1. AcKTe2 (space group P6_3/mmc, hexagonal): r2SCAN+rVV10 volume 41.1 Å^3/atom
2. Mo6ZrS8 (space group P1, triclinic): DFT-r2SCAN volume 19.0 Å^3/atom
3. half-Heusler RuTaSb: DFT-r2SCAN volume 19.4 Å^3/atom
4. WYN3 (space group C2/c, monoclinic): DFT-HSE06 volume 15.2 Å^3/atom
5. Ga3La2KGe5As4O2 (space group P2/m, monoclinic): DFT-HSE06 volume 22.8 Å^3/atom
6. SnLu4Ge2O12 (space group Cm, monoclinic): DFT-HSE06 volume 11.8 Å^3/atom
7. VCu3TeS3 (space group R3m, rhombohedral): r2SCAN+rVV10 volume 20.4 Å^3/atom
8. YMgTe2 (space group P-3m1): vdW-DF-cx volume 27.5 Å^3/atom